First-principles data

transition-state theory on optB88-vdW//r2SCAN+rVV10 gives the reaction acetone → C3H6O(CH3)* (in which the surface's Si-C bond parts, with what it took from the surface in brackets) on SiOCH, modeled as methylated amorphous SiO2 with 2.8 Si-CH3 and 1.4 OH per nm² (1.45 nm² cell, gas at 10 Pa) (remark: r2SCAN+rVV10 missed its lab check on sticking probabilities; one patch of a glass that a learned potential made; the slab may have a lower form; with estimated vibrations) a lg(k/s⁻¹) for the reaction starting from the adsorbed state, 250 °C of -17.3.
HSE06 (relaxed in HSE06) gives O_i in amorphous InGaZnO4 generated with a cooling rate of 3 K/ps (at a site where it rests at charge 0 as a peroxide ion, with O bonded to Zn at 2.05 Å, In at 2.24 Å, In at 2.26 Å, and O bonded to In at 2.13 Å, In at 2.17 Å) (remark: a learned potential made the glass; not checked against measurements, and a related check on crystals missed; one site in one model; includes a lasting rearrangement of the glass) an acceptor level (0/-) below Ec of 0.45 eV, a double acceptor level (-/2-) below Ec of 1.48 eV, a transition level (0/2-) above Ev of 1.73 eV, an acceptor level (0/-) above Ev of 2.25 eV and a double acceptor level (-/2-) above Ev of 1.21 eV.
rev-vdW-DF2 predicts that SiH2Cl2 adsorbed on Ru(0001), with a quarter layer of O in hcp hollows (2×2) (coverage 0.99 per nm², reacted: split into SiHCl (on O and Ru), H (on Ru) and Cl (on Ru), 1 Si-H and 1 Si-Cl bonds opened) (remark: not checked against measurements; other products may be lower) has an adsorption energy of the reacted state relative to the gas-phase molecule (negative if exothermic) of -2.42 eV.
rev-vdW-DF2//r2SCAN+rVV10 gives the reaction PCl3 → PCl2* + Cl* on clean Si(100)-p(2×2) with buckled dimers (1.18 nm² cell) (remark: not checked against measurements) an E(adsorbed products) − E(separated reactants) of -2.98 eV.
ωB97M-V//r2SCAN+rVV10 predicts that the reaction O-H* + HfCl4 → O-HfCl3* + HCl (first ligand exchange) on a-Al2O3 with 7.2 OH/nm² (1.11 nm² cell) (remark: not checked against measurements; one patch of a glass that a learned potential made; other bonds change too) has an adsorption energy of the reactant before it reacts (negative values mean binding) of -2.79 eV, a reaction energy from separated reactants to separated products of -1.66 eV, an E_rxn with the gaseous product still adsorbed, relative to the separated reactants of -1.92 eV and an energy needed to release the adsorbed product into the gas phase of 0.26 eV.
DFT (PBEsol) gives the band of the bend of NH bonded to Al and N (one mode per cell) at the reacting site after the step N2H4(g) → N2H3* + H* (at two bonded surface atoms (bare Al and bare N)) on clean AlN(10-10) (1.2 nm² cell) (remark: not checked against measurements; the product may have lower forms; rough, from few k-points) an absolute IR intensity A per cell (E ∥ surface, both directions summed) of 19 km/mol.
HSE06 on r2SCAN+rVV10 geometries gives polar orthorhombic (Pca21) HfO2 ((011) film at +3% biaxial strain, uniform polarization reversal with the polar and spacer layers swapping roles) (remark: not checked against measurements; may be too low, as this method's own top may lie elsewhere) a ΔEsw (switching barrier) of 24.2 meV per formula unit.
r2SCAN+rVV10 gives an M-phase (P21/c) ZrO2 (001) film with 6 layers of metal ions and vacuum on both sides (with 2 × (O replaced by NH) on each face per 27 Å² cell) (remark: not checked against measurements) an interlayer relaxation between cation layers 1 and 2 relative to the bulk (numbered from the surface, averaged over both faces) of -2.3 %, an interlayer relaxation between cation layers 2 and 3 relative to the bulk (numbered from the surface, averaged over both faces) of 1.1 % and an interlayer relaxation between cation layers 3 and 4 relative to the bulk (numbered from the surface, averaged over both faces) of 1.2 %.
DFT (PBEsol) gives C migration by the interstitial mechanism in Rh (Fm-3m) (path: the lowest for long-range travel) (remark: this method missed its lab check) a ΔVm (> 0 if the migration barrier rises under compression) of 2.8 Å^3, a strain derivative of the migration barrier for biaxial strain in the (111) plane (tensile positive), minimum over orientations of -250 meV/%, a strain derivative of the migration barrier for biaxial strain in the (111) plane (tensile positive), maximum over orientations of -17 meV/% and a strain derivative of the migration barrier for uniaxial stress along [100] (tensile strain positive) of -20 meV/%.
transition-state theory on rev-vdW-DF2//r2SCAN+rVV10 predicts that the reaction C2H2N3* + H* → triazole at a full inhibitor layer of 1,2,4-triazole (bound by triazole + NH2* → C2H2N3* + NH3; 3.4 per nm²) on amorphous Si3N4 with 4.3 NH2 and 4.3 NH per nm² (1.16 nm² cell) (remark: r2SCAN+rVV10 missed its lab check on layers' densities and losses; its edge-sharing tetrahedra may be unusually reactive; one patch of a glass that a learned potential made; the slab has a lower form) has an Ea,des of the gaseous product at 250 °C (Arrhenius) of 1.76 eV and a log10 k in s⁻¹ for the product desorption step at 250 °C of 1.0.
r2SCAN+rVV10 gives Rh5 cluster adsorbed on clean alpha-MoO3(010) (lowest heaped or upright form) (remark: an atom lies within the surface) a minimum Rh–Rh distance within the cluster of 2.56 Å, a minimum distance to surface O atoms of 1.95 Å, a net Bader charge of the cluster of 2.40 e, a sum of the Hirshfeld spin moments of the cluster atoms of 0.1 μB and a cluster/support interaction energy with the isolated cluster kept at its adsorbed geometry (positive for attraction) of 9.57 eV.
r2SCAN with HSE06 band edges predicts that an interstitial Na atom in B3 AlAs (with the pure elements as reservoirs) (remark: a lower state may be missing; not checked against measurements) has a formation energy for EF in the middle of the band gap of 0.76 eV and an equilibrium charge state for a mid-gap Fermi level of 1 e.
DFT (r2SCAN) predicts that Ti-substituted Pca2₁ Hf0.5Zr0.5O2, 18.8% of cation sites (stress-free, one quasi-random Hf13Zr13Ti6O64 cell, single domain, axis 1 the long one and 3 along the polarization as counted from fluorite) (remark: not checked against measurements) has a d33,f of a substrate-clamped film along the c axis of -7.23 pm/V.